Compound  Symmetry  Functional  Hole effective mass averaged in the layer plane [m_0]
InAlSe3  Cmc21  r2SCAN+rVV10  1.62